First-principles data

Task: estimate the HSE06 ΔSCF on r2SCAN+rVV10 geometries result for a surface Al atom (bonded to 3 O, and to Cl of the adsorbate; 0.4 Å above the adsorbate-free surface's top heavy atom; Al-O 1.71 to 1.81 Å, Al-adsorbate Cl 2.23 Å) beside intact adsorbed SnCl4 on bare α-Al2O3(0001) (coverage 0.73 per nm²) (remark: its lab check passed, but had no case like this; partly dissociated, with a bond stretched by over 18%; its calibration, in a metal, may not carry over; at best metastable, as a reacted form is lower).
Answer: core-level Al 2p3/2 binding energy (from the vacuum level of the adsorbate-free surface, calibrated to one measured line) 78.78 eV

Q: What does r2SCAN+rVV10 give for antipolar o-ZrO2 (Pbca) with 12.5% Sc cation substitution compensated by 3.12% vacancies on the O sublattice (clamped to the polar phase's (001) plane at +2% biaxial strain, in its own lowest orientation, one quasi-random Zr28Sc4O62 cell) (remark: not checked against measurements; the polar phase is strongly distorted)?
A: The energy relative to the polar Pca21 film is -13.6 meV per formula unit.